La<sub>6</sub>SbP<sub>2</sub>Se<sub>3</sub> [No. 12] was studied in r2SCAN+rVV10, where its N(E<sub>F</sub>) equals 0.39 per eV per atom.

In<sub>5</sub>ZnBa<sub>6</sub> [No. 65] was studied in r2SCAN, where its N(E<sub>F</sub>) equals 0.79 per eV per atom.

BiPd<sub>6</sub>Sr<sub>2</sub>Sb [No. 12] was studied in r2SCAN, where its N(E<sub>F</sub>) equals 0.41 per eV per atom.

Within r2SCAN, ZnPt<sub>12</sub>Rh<sub>3</sub> [No. 123] is found to have a N(E<sub>F</sub>) of 1.22 per eV per atom.